Task: estimate the LAK on r²SCAN geometries result for an H atom (of a hydroxyl; nearest O at 0.974 and 2.28 Å; its O has Zn at 2.13 Å (which has 4 O), In at 2.24 Å (5 O), In at 2.31 Å (5 O)) at interstitial H (charge -1; as a hydroxyl; nearest metals Zn at 2.6 Å, In at 2.6 Å, In at 2.7 Å, Ga at 3.0 Å and Ga at 3.1 Å) in amorphous phase of In-Ga-Zn-O with 1:3:2 cation stoichiometry (remark: such values missed their lab check, which had only other elements; a learned potential made the glass; metals trap two of the electrons, and in HSE06 such forms are almost never as stable as charge +1).
Answer: quadrupole coupling C_Q of ²H 0.276 MHz and field-gradient asymmetry η 0.01

Task: estimate the r²SCAN+rVV10 result for the reaction O-H* + O-Ti(OiPr)3* → (O)2Ti(OiPr)2* + iPrOH (later ligand exchange; following O-H* + Ti(OiPr)4 → O-Ti(OiPr)3* + iPrOH; the grafted Ti is bonded to one O and one OH of the surface) on amorphous InGaZnO4 surface with an OH density of 6.9 nm⁻² (1.16 nm² cell) (remark: one patch of a glass that a learned potential made).
Answer: Bader charge of the reacting Ga atom at the transition state 1.95 e, Bader charge of the reacting H atom at the transition state 0.64 e and Bader charge of the reacting Ti atom at the transition state 2.26 e

Task: estimate the RPBE ΔSCF on r²SCAN+rVV10 geometries result for a Si atom (in SiH; bonded to H, and to 3 Ru of the surface) of reacted SiH4 (split into SiH (on Ru) and 3 × H (on Ru)) on pristine Ru(0001) (coverage 0.99 per nm²) (remark: its lab check passed, but had no case like this; other products may be lower).
Answer: core-level Si 2p3/2 binding energy (from the Fermi level, calibrated to one measured line) 99.24 eV

Q: What does PBEsol with spin-orbit coupling give for a Ga2S3 monolayer in the α-In2Se3 structural family (at +2% biaxial strain, relaxed from a polar start, fourfold metal below and sixfold above) (remark: not checked against measurements)?
A: The valence band maximum relative to the vacuum above (at 0.36 of the way from Γ to M) is -6.905 eV and the conduction band minimum relative to the vacuum above (at Γ) is -5.339 eV.